Calculated properties

rhombohedral InNaCl4 (space group R-3m, rhombohedral) by HSE06@PBE -> theoretical E_g 2.96 eV
monoclinic InZn2AgSe4 (space group Pm, monoclinic), (001) in-plane biaxial strain of -1.2% by LDA -> strain-induced change in total energy 2.162 meV/atom, avg. in-plane stress (+ = tension) -1.146 GPa
LiAu2PbSn2 (space group R3m) by PBEsol -> ρ 9.917 g cm⁻³, average nearest-neighbour interatomic distance 2.758 angstrom, lattice parameter a 4.576 angstrom, c 23.41 angstrom, average nearest-neighbor distance at the 4-coordinate Li site 2.790 angstrom
InAlO3 (space group I4/mcm) by PBEsol -> formation enthalpy -2.23 eV/atom
orthorhombic ordered W0.25Mo0.75S2 (space group Imm2, orthorhombic), under uniaxial strain of -1% in the [001] direction by GFN1-xTB (tight binding) (remark: doubtful: it relaxed to a cell whose proportions differ from the given one's by over 8%) -> cell volume per atom 17.5 Å³ per atom
trigonal Mg3SSe2 (space group P3m1, trigonal) by PBEsol (remark: without LO-TO splitting) -> ω_max(Γ) 357 cm^-1
triclinic NbTiHf2O8 (space group P1, triclinic) by r2SCAN (remark: doubtful: it includes the strain energy of another functional's geometry) -> formation enthalpy -3.49 eV/atom
orthorhombic Ga4Na9 (space group Cmcm, orthorhombic), P = 2 GPa by r2SCAN -> theoretical E_g 0.00 eV
InBPAs (space group P3m1) by PBE (remark: doubtful: it includes the strain energy of another functional's geometry) -> formation enthalpy 0.16 eV/atom
Ti3NbSi2Pb2 (space group Pmmm), at 16 GPa by optB88-vdW -> cell volume per atom 16.5 Å³ per atom
SnSe, sheet, +1.5% biaxial strain in its plane by PW91 -> electron affinity χ 3.74 eV
Hf7CN6 (space group R-3m), +1% biaxial strain in the (0001) plane by r2SCAN -> near-Fermi-level density of states (DOS, window half-width ≈ 0.4 eV) 0.278 states/eV per atom, strain-induced change in total energy 3.583 meV/atom, avg. in-plane stress (+ = tension) 4.983 GPa
trigonal AlBiPAs (space group P3m1, trigonal) by AM05 -> near-Fermi-level density of states (DOS, window half-width ≈ 0.2 eV) 0.132 states/eV per atom
tetragonal Pb3NiP4 (space group I-42m, tetragonal), (100) in-plane biaxial strain of +2% by r²SCAN+rVV10 -> theoretical E_g 0.00 eV
NaSnP (space group P63mc), +1% biaxial strain in the (10-10) plane by PBE -> softest optical mode frequency at q = 0 (negative if unstable) 29.55 cm^-1
rock-salt VC (space group Fm-3m), at 3 GPa by MACE-MPA-0 (machine-learned potential) (remark: without LO-TO splitting) -> ω_max(Γ) 478 cm^-1
CdSnSi2O6 (space group C2/c), +2.4% biaxial strain in the (001) plane by PBEsol -> hole effective mass (harmonic mean over directions) 1.327 mₑ, strain-induced change in total energy 6.693 meV/atom, avg. in-plane stress (+ = tension) 3.561 GPa
orthorhombic TeMoO6 (space group Pmm2, orthorhombic), P = 6 GPa by PET-OMat-S (machine-learned potential) -> cell volume per atom 13.5 Å³ per atom
orthorhombic IrRu2VO8 (space group Cmm2, orthorhombic) by LDA -> theoretical E_g 0.00 eV
hexagonal ReMoTe4 (space group P-6m2, hexagonal) by LDA -> near-Fermi-level density of states (DOS, window half-width ≈ 0.2 eV) 0.647 states/eV per atom, maximum local spin moment 0.004 Bohr magnetons
trigonal ordered WS1.5Se0.5 (space group P3m1, trigonal) by GFN1-xTB (tight binding) -> cell volume per atom 17.4 Å³ per atom
trigonal AlIn2P2As (space group P3m1, trigonal) by PBE -> C13 32.69 GPa, C33 122.8 GPa, C44 29.21 GPa, ν_H 0.271, calculated Vickers hardness (empirical relation) 5.004 GPa, aggregate compressional wave velocity V_P 4.981 km s⁻¹
monoclinic ReMo3S4Se4 (space group Pm, monoclinic), (001) in-plane biaxial strain of -2.4% by PBE -> near-Fermi-level density of states (DOS, window half-width ≈ 0.4 eV) 0.221 states/eV per atom
tetragonal AgO4I (space group I-42m, tetragonal), (001) in-plane biaxial strain of +1% by vdW-DF-C09 -> strain-induced change in total energy 0.855 meV/atom, avg. in-plane stress (+ = tension) 0.905 GPa
rhombohedral TaHfC2 (space group R-3m, rhombohedral), under uniaxial strain of +2.4% in the [1-100] direction by PBE -> cell volume per atom 12.0 Å³ per atom
trigonal PbSi3C2Ge2 (space group P3m1, trigonal) by r2SCAN (remark: doubtful: it includes the strain energy of another functional's geometry) -> formation enthalpy 0.21 eV/atom
tetragonal PtCo6Mn (space group P4/mmm, tetragonal), (100) in-plane biaxial strain of +0.75% by PBEsol -> near-Fermi-level density of states (DOS, window half-width ≈ 0.2 eV) 1.612 states/eV per atom, spin polarisation near the Fermi level -18.23 %, maximum local spin moment 1.566 Bohr magnetons, strain-induced change in total energy 0.854 meV/atom, avg. in-plane stress (+ = tension) 2.028 GPa
monoclinic Al2GeSiO7 (space group Cm, monoclinic), (001) in-plane biaxial strain of +0.5% by PBE (remark: doubtful) -> hole effective mass (harmonic mean over directions) 2.032 mₑ
Ca2AgGe (space group P4/mmm) by SevenNet-l3i5 (machine-learned potential) -> bulk modulus 43 GPa
hexagonal SnHgCaSe3 (space group P-6, hexagonal) by LDA (remark: doubtful: the gap is so narrow that the bands may be inverted) -> m_e* 1.17 mₑ
PtCu2 (space group C2/m) by LDA -> cell volume per atom 12.3 Å³ per atom
monoclinic ordered PdSi0.25Ge0.75 (space group Pm, monoclinic), constrained to the Ni4SiGe3 lattice by PBE -> near-Fermi-level density of states (DOS, window half-width ≈ 0.2 eV) 0.234 states/eV per atom